When F2 Ge1 in Pnma is calculated with revPBE+D3(BJ) (remark: doubtful), the directionally averaged hole effective mass (harmonic mean) is 6.789 m₀.
When O2 Si1 in Fddd (+1% [100] uniaxial strain) is calculated with BKS (force field), the ΔE vs. the undeformed cell is 0.595 meV/atom and the axial stress under uniaxial loading (tensile positive) is 1.401 GPa.
We ran SevenNet-0 (machine-learned potential) on Bi1 Nb1 O6 Sr2 in P4/mmm and found that its volume per atom is 16 Å³/atom.
We ran MACE-MPA-0 (machine-learned potential) on baddeleyite-type HfO2 (+1.2% (001) biaxial strain) and found that its ΔE vs. the undeformed cell is 4.063 meV/atom and its average in-plane stress (tensile positive) is 4.559 GPa.
We ran DFT-PBEsol on CuAl2O2S2 in Imma (+1% uniaxial strain along [010]) and found that its volume per atom is 13 Å³/atom.
When C1 N1 Nb1 W1 in P-6m2 is calculated with DFT-PBE, the near-Fermi-level density of states (DOS, window half-width ≈ 0.2 eV) is 0.452 states/eV per atom and the average Fermi velocity is 5.039 10⁵ m/s.
When Mg1 O4 Ti2 in Fd-3m (-1% (001) biaxial strain) is calculated with DFT-PBEsol, the theoretical E_g is 0.0 eV.
We ran revTPSS on Al5 Co1 Cu1 Ir1 Ru2 in Pm (remark: doubtful: it includes the strain energy of another functional's geometry) and found that its formation enthalpy is -0.7 eV atom⁻¹.
When B2 N1 P1 in R3m (+2% equibiaxial strain in (0001), other strain components zero) is calculated with GFN1-xTB (tight binding), the ΔE vs. the undeformed cell is 10.82 meV/atom and the average in-plane stress (tensile positive) is 9.545 GPa.
When Au1 C2 N2 Rb1 in R-3 is calculated with SevenNet-0 (machine-learned potential), the lowest zone-centre optic mode frequency (negative when imaginary) is -45.77 cm⁻¹.
We ran TASK on delafossite YCuO2 in R-3m (-0.5% uniaxial strain along [0001]) and found that its theoretical lowest direct band-gap energy E_dir is 3.498 eV.
When Al2 B3 Ga1 N6 in P3m1 (at a pressure of 6 GPa) is calculated with LAK, the theoretical E_g is 0.2 eV.
We ran PBE+U+D3(BJ) on Cu1 Na2 O6 Si2 in P21/c (lattice parameters set to Na2CuC2O6 values) and found that its magnetic moment is 0.1 μB/atom.
We ran DFT-r2SCAN on Al2 Ga4 N5 P1 in P3m1 and found that its near-Fermi-level density of states (DOS, window half-width ≈ 0.4 eV) is 0.039 states/eV per atom.
We ran DFT-PBEsol on a two-dimensional crystal of B1 C1 In1 O1 and found that its average nearest-neighbor distance is 1.881 Å, its distance between the outermost atomic planes is 3.394 Å, its unit-cell parameter a is 2.983 Å and its In-site bond length averaged over the 4 nearest neighbours is 2.089 Å.
When Cd1 O6 Zn5 in P-4m2 (lattice parameters set to MgZn5O6 values) is calculated with DFT-PBE, the directionally averaged hole effective mass (harmonic mean) is 0.277 m₀.